When the arsenic–zinc complex (As$_\text{N}$–Zn$_\text{Ga}$) in wurtzite GaN (charge state -1) is calculated with r2SCAN (remark: such values missed their lab check, which had only other elements), the initial-state Ga 2p binding-energy shift from the perfect crystal (mean over 3 atoms 2.9 Å from the defect's centre) is -0.33 eV, the initial-state Ga 2p binding-energy shift from the perfect crystal (one atom 3.0 Å from the defect's centre) is -0.35 eV, the initial-state Ga 2p binding-energy shift from the perfect crystal (mean over 2 atoms 3.2 Å from the defect's centre) is -0.45 eV, the initial-state Ga 2p binding-energy shift from the perfect crystal (mean over 2 atoms 3.3 Å from the defect's centre) is -0.45 eV, the initial-state Ga 2p binding-energy shift from the perfect crystal (mean over 2 atoms 3.7 Å from the defect's centre) is -0.46 eV and the initial-state Ga 2p binding-energy shift from the perfect crystal (mean over 2 atoms 3.9 Å from the defect's centre) is -0.47 eV.
We ran r2SCAN on Ge on Ga's site next to Zn on Ga's site in beta-Ga2O3 [C2/m] (charge 0, on the Ga site with 4 O at 1.84 to 1.87 Å) (remark: such values missed their lab check, which had only other elements) and found that its initial-state Ga 2p binding-energy shift from the perfect crystal (one atom 3.6 Å from the defect's centre) is -0.08 eV, its initial-state Ga 2p binding-energy shift from the perfect crystal (one atom 4.2 Å from the defect's centre) is -0.17 eV, its initial-state Ga 2p binding-energy shift from the perfect crystal (one atom 4.5 Å from the defect's centre) is -0.26 eV and its initial-state Ga 2p binding-energy shift from the perfect crystal (one atom 4.6 Å from the defect's centre) is 0.24 eV.